Calculated properties

crystal	case	functional	remark	result
an isolated pair of neutral S and Y atoms	lowest electronic state found, relative to the separate atoms	scalar-relativistic r2SCAN	not checked against measurements	interatomic potential energy U(r) at r = 0.2 Å 11388.7 eV; interatomic potential energy U(r) at r = 0.25 Å 6973.5 eV; interatomic potential energy U(r) at r = 0.3 Å 4551.1 eV; interatomic potential energy U(r) at r = 0.35 Å 3147.0 eV; interatomic potential energy U(r) at r = 0.4 Å 2273.2 eV; interatomic potential energy U(r) at r = 0.45 Å 1652.5 eV
free pair of neutral beryllium and ruthenium atoms	lowest electronic state found, relative to the separate atoms	scalar-relativistic MP2	not checked against measurements	interatomic potential energy U(r) at r = 1.5 Å 0.050 eV; interatomic potential energy U(r) at r = 1.6 Å -1.181 eV; interatomic potential energy U(r) at r = 1.8 Å -2.193 eV
free pair of neutral magnesium and zinc atoms	lowest electronic state found, relative to the separate atoms	scalar-relativistic MP2	not checked against measurements	interatomic potential energy U(r) at r = 0.2 Å 6886.7 eV; interatomic potential energy U(r) at r = 0.25 Å 4390.8 eV; interatomic potential energy U(r) at r = 0.3 Å 2871.5 eV; interatomic potential energy U(r) at r = 0.35 Å 1943.0 eV; interatomic potential energy U(r) at r = 0.4 Å 1358.3 eV; interatomic potential energy U(r) at r = 0.45 Å 975.3 eV
free pair of neutral hydrogen and ruthenium atoms	lowest electronic state found, relative to the separate atoms	scalar-relativistic r2SCAN	not checked against measurements	interatomic potential energy U(r) at r = 0.25 Å 581.5 eV; interatomic potential energy U(r) at r = 0.3 Å 401.6 eV; interatomic potential energy U(r) at r = 0.35 Å 285.2 eV; interatomic potential energy U(r) at r = 0.4 Å 205.0 eV; interatomic potential energy U(r) at r = 0.45 Å 148.4 eV; interatomic potential energy U(r) at r = 0.5 Å 108.3 eV
free pair of neutral neon and xenon atoms	lowest electronic state found, relative to the separate atoms	scalar-relativistic PBE0	the same calculation in r2SCAN missed its lab check on noble gases' repulsion below 80 eV	interatomic potential energy U(r) at r = 1.1 Å 62.26 eV; interatomic potential energy U(r) at r = 1.2 Å 42.09 eV; interatomic potential energy U(r) at r = 1.3 Å 29.50 eV; interatomic potential energy U(r) at r = 1.4 Å 21.30 eV; interatomic potential energy U(r) at r = 1.5 Å 15.67 eV; interatomic potential energy U(r) at r = 1.6 Å 11.60 eV
free pair of neutral antimony and cesium atoms	lowest electronic state found, relative to the separate atoms	scalar-relativistic LDA	not checked against measurements	interatomic potential energy U(r) at r = 2.4 Å 0.569 eV; interatomic potential energy U(r) at r = 2.6 Å -0.277 eV; interatomic potential energy U(r) at r = 2.8 Å -0.912 eV; interatomic potential energy U(r) at r = 3 Å -1.279 eV
an isolated pair of neutral Rb and Tl atoms	lowest electronic state found, relative to the separate atoms	scalar-relativistic r2SCAN	not checked against measurements	interatomic potential energy U(r) at r = 0.35 Å 10200.4 eV; interatomic potential energy U(r) at r = 0.4 Å 7044.9 eV; interatomic potential energy U(r) at r = 0.45 Å 4957.9 eV; interatomic potential energy U(r) at r = 0.5 Å 3531.7 eV; interatomic potential energy U(r) at r = 0.6 Å 1921.1 eV; interatomic potential energy U(r) at r = 0.7 Å 1129.2 eV
an isolated pair of neutral Cr and Os atoms	lowest electronic state found, relative to the separate atoms	scalar-relativistic MP2	not checked against measurements; lacks spin-orbit coupling, which matters here; less sure, as one determinant describes the pair poorly; far from CCSD(T), as second order isn't enough	interatomic potential energy U(r) at r = 1.4 Å 7.850 eV; interatomic potential energy U(r) at r = 1.5 Å 1.056 eV; interatomic potential energy U(r) at r = 1.6 Å -2.837 eV
free pair of neutral copper and bismuth atoms	lowest electronic state found, relative to the separate atoms	scalar-relativistic Hartree-Fock	not checked against measurements; lacks spin-orbit coupling, which matters here	interatomic potential energy U(r) at r = 1.8 Å 6.111 eV; interatomic potential energy U(r) at r = 2 Å 2.348 eV; interatomic potential energy U(r) at r = 2.2 Å 0.696 eV
free pair of neutral technetium and iodine atoms	lowest electronic state found, relative to the separate atoms	scalar-relativistic Hartree-Fock	not checked against measurements	interatomic potential energy U(r) at r = 2.4 Å -1.590 eV
an isolated pair of neutral Si and Cl atoms	lowest electronic state found, relative to the separate atoms	scalar-relativistic ωB97M-V	not checked against measurements	interatomic potential energy U(r) at r = 1.5 Å 2.532 eV; interatomic potential energy U(r) at r = 1.6 Å -0.603 eV; interatomic potential energy U(r) at r = 1.8 Å -3.635 eV
free pair of neutral neon and bismuth atoms	lowest electronic state found, relative to the separate atoms	scalar-relativistic PBE0	not checked against measurements	interatomic potential energy U(r) at r = 0.25 Å 7993.0 eV; interatomic potential energy U(r) at r = 0.3 Å 5151.2 eV; interatomic potential energy U(r) at r = 0.35 Å 3487.1 eV; interatomic potential energy U(r) at r = 0.4 Å 2451.5 eV; interatomic potential energy U(r) at r = 0.45 Å 1764.9 eV; interatomic potential energy U(r) at r = 0.5 Å 1290.9 eV
free pair of neutral neon and barium atoms	lowest electronic state found, relative to the separate atoms	scalar-relativistic CCSD(T)	not checked against measurements	interatomic potential energy U(r) at r = 1.2 Å 42.03 eV; interatomic potential energy U(r) at r = 1.3 Å 29.39 eV; interatomic potential energy U(r) at r = 1.4 Å 20.82 eV; interatomic potential energy U(r) at r = 1.5 Å 14.77 eV; interatomic potential energy U(r) at r = 1.6 Å 10.42 eV; interatomic potential energy U(r) at r = 1.8 Å 5.071 eV
free pair of neutral chromium and iodine atoms	lowest electronic state found, relative to the separate atoms	scalar-relativistic ωB97M-V	not checked against measurements	interatomic potential energy U(r) at r = 0.7 Å 644.5 eV; interatomic potential energy U(r) at r = 0.8 Å 405.3 eV; interatomic potential energy U(r) at r = 0.9 Å 265.1 eV; interatomic potential energy U(r) at r = 1 Å 174.8 eV; interatomic potential energy U(r) at r = 1.1 Å 114.6 eV; interatomic potential energy U(r) at r = 1.2 Å 75.71 eV
free pair of neutral strontium and niobium atoms	lowest electronic state found, relative to the separate atoms	scalar-relativistic r2SCAN	not checked against measurements	interatomic potential energy U(r) at r = 0.7 Å 770.3 eV; interatomic potential energy U(r) at r = 0.8 Å 485.8 eV; interatomic potential energy U(r) at r = 0.9 Å 312.0 eV; interatomic potential energy U(r) at r = 1 Å 201.5 eV; interatomic potential energy U(r) at r = 1.1 Å 131.7 eV; interatomic potential energy U(r) at r = 1.2 Å 86.07 eV
free pair of neutral cobalt and barium atoms	lowest electronic state found, relative to the separate atoms	scalar-relativistic ωB97M-V	not checked against measurements	interatomic potential energy U(r) at r = 2.2 Å 0.012 eV
an isolated pair of neutral Rh and Ta atoms	lowest electronic state found, relative to the separate atoms	scalar-relativistic LDA	not checked against measurements	interatomic potential energy U(r) at r = 0.35 Å 10855.6 eV; interatomic potential energy U(r) at r = 0.4 Å 7416.0 eV; interatomic potential energy U(r) at r = 0.45 Å 5148.2 eV; interatomic potential energy U(r) at r = 0.5 Å 3615.4 eV; interatomic potential energy U(r) at r = 0.6 Å 1920.2 eV; interatomic potential energy U(r) at r = 0.7 Å 1088.2 eV
an isolated pair of neutral Re and Au atoms	lowest electronic state found, relative to the separate atoms	scalar-relativistic ωB97M-V	not checked against measurements; lacks spin-orbit coupling, which matters here	interatomic potential energy U(r) at r = 1.1 Å 198.2 eV; interatomic potential energy U(r) at r = 1.2 Å 124.5 eV; interatomic potential energy U(r) at r = 1.3 Å 79.08 eV; interatomic potential energy U(r) at r = 1.4 Å 50.72 eV; interatomic potential energy U(r) at r = 1.5 Å 32.80 eV; interatomic potential energy U(r) at r = 1.6 Å 21.35 eV
free pair of neutral silicon and barium atoms	lowest electronic state found, relative to the separate atoms	scalar-relativistic r2SCAN	not checked against measurements	interatomic potential energy U(r) at r = 0.6 Å 836.7 eV; interatomic potential energy U(r) at r = 0.7 Å 506.7 eV; interatomic potential energy U(r) at r = 0.8 Å 320.0 eV; interatomic potential energy U(r) at r = 0.9 Å 214.1 eV; interatomic potential energy U(r) at r = 1 Å 149.6 eV; interatomic potential energy U(r) at r = 1.1 Å 106.4 eV
free pair of neutral indium and mercury atoms	lowest electronic state found, relative to the separate atoms	scalar-relativistic CCSD(T)	not checked against measurements	interatomic potential energy U(r) at r = 2.6 Å 0.090 eV; interatomic potential energy U(r) at r = 2.8 Å -0.105 eV
free pair of neutral sodium and bismuth atoms	lowest electronic state found, relative to the separate atoms	scalar-relativistic MP2	not checked against measurements	interatomic potential energy U(r) at r = 0.35 Å 3798.6 eV; interatomic potential energy U(r) at r = 0.4 Å 2667.0 eV; interatomic potential energy U(r) at r = 0.45 Å 1915.7 eV; interatomic potential energy U(r) at r = 0.5 Å 1399.0 eV; interatomic potential energy U(r) at r = 0.6 Å 785.6 eV; interatomic potential energy U(r) at r = 0.7 Å 471.8 eV
an isolated pair of neutral Br and Y atoms	lowest electronic state found, relative to the separate atoms	scalar-relativistic r2SCAN	not checked against measurements	interatomic potential energy U(r) at r = 1.3 Å 56.00 eV; interatomic potential energy U(r) at r = 1.4 Å 38.10 eV; interatomic potential energy U(r) at r = 1.5 Å 24.74 eV; interatomic potential energy U(r) at r = 1.6 Å 15.39 eV; interatomic potential energy U(r) at r = 1.8 Å 4.245 eV; interatomic potential energy U(r) at r = 2 Å -1.137 eV
free pair of neutral arsenic and tungsten atoms	lowest electronic state found, relative to the separate atoms	scalar-relativistic PBE0	not checked against measurements	interatomic potential energy U(r) at r = 0.35 Å 8402.1 eV; interatomic potential energy U(r) at r = 0.4 Å 5707.3 eV; interatomic potential energy U(r) at r = 0.45 Å 4013.8 eV; interatomic potential energy U(r) at r = 0.5 Å 2886.2 eV; interatomic potential energy U(r) at r = 0.6 Å 1515.9 eV; interatomic potential energy U(r) at r = 0.7 Å 833.3 eV
free pair of neutral selenium and palladium atoms	lowest electronic state found, relative to the separate atoms	scalar-relativistic r2SCAN	not checked against measurements	interatomic potential energy U(r) at r = 1.4 Å 23.23 eV; interatomic potential energy U(r) at r = 1.5 Å 13.05 eV; interatomic potential energy U(r) at r = 1.6 Å 6.563 eV; interatomic potential energy U(r) at r = 1.8 Å -0.109 eV; interatomic potential energy U(r) at r = 2 Å -2.497 eV
free pair of neutral lithium and ruthenium atoms	lowest electronic state found, relative to the separate atoms	scalar-relativistic r2SCAN	not checked against measurements	interatomic potential energy U(r) at r = 0.35 Å 803.2 eV; interatomic potential energy U(r) at r = 0.4 Å 565.9 eV; interatomic potential energy U(r) at r = 0.45 Å 406.1 eV; interatomic potential energy U(r) at r = 0.5 Å 297.2 eV; interatomic potential energy U(r) at r = 0.6 Å 168.2 eV; interatomic potential energy U(r) at r = 0.7 Å 100.4 eV
free pair of neutral sodium and palladium atoms	lowest electronic state found, relative to the separate atoms	scalar-relativistic Hartree-Fock	not checked against measurements	interatomic potential energy U(r) at r = 1.8 Å 2.850 eV; interatomic potential energy U(r) at r = 2 Å 1.144 eV; interatomic potential energy U(r) at r = 2.2 Å 0.350 eV
free pair of neutral rhodium and palladium atoms	lowest electronic state found, relative to the separate atoms	scalar-relativistic ωB97M-V	not checked against measurements	interatomic potential energy U(r) at r = 0.8 Å 560.4 eV; interatomic potential energy U(r) at r = 0.9 Å 331.0 eV; interatomic potential energy U(r) at r = 1 Å 201.8 eV; interatomic potential energy U(r) at r = 1.1 Å 126.3 eV; interatomic potential energy U(r) at r = 1.2 Å 80.37 eV; interatomic potential energy U(r) at r = 1.3 Å 50.63 eV
free pair of neutral rubidium and molybdenum atoms	lowest electronic state found, relative to the separate atoms	scalar-relativistic PBE0	not checked against measurements	interatomic potential energy U(r) at r = 2.4 Å 1.046 eV; interatomic potential energy U(r) at r = 2.6 Å 0.371 eV; interatomic potential energy U(r) at r = 2.8 Å -0.064 eV; interatomic potential energy U(r) at r = 3 Å -0.333 eV
free pair of neutral carbon and vanadium atoms	lowest electronic state found, relative to the separate atoms	scalar-relativistic MP2	not checked against measurements; far from CCSD(T), as second order isn't enough	interatomic potential energy U(r) at r = 1.4 Å -4.258 eV
an isolated pair of neutral W and Os atoms	lowest electronic state found, relative to the separate atoms	scalar-relativistic Hartree-Fock	not checked against measurements; lacks spin-orbit coupling, which matters here	interatomic potential energy U(r) at r = 1.8 Å 5.538 eV; interatomic potential energy U(r) at r = 2 Å 2.217 eV
an isolated pair of neutral K and Se atoms	lowest electronic state found, relative to the separate atoms	scalar-relativistic PBE0	not checked against measurements	interatomic potential energy U(r) at r = 1.8 Å 4.514 eV; interatomic potential energy U(r) at r = 2 Å 1.015 eV; interatomic potential energy U(r) at r = 2.2 Å -0.826 eV; interatomic potential energy U(r) at r = 2.4 Å -1.728 eV
free pair of neutral gallium and platinum atoms	lowest electronic state found, relative to the separate atoms	scalar-relativistic Hartree-Fock	not checked against measurements	interatomic potential energy U(r) at r = 0.8 Å 489.4 eV; interatomic potential energy U(r) at r = 0.9 Å 299.8 eV